| Crystal | Space group | Functional | Atomic volume [A^3/atom] |
|---|---|---|---|
| Mg9Nb7O24 | R3, #146 | r2SCAN | 11.0 |
| TaMoCrC | P4/nmm | r2SCAN | 13.0 |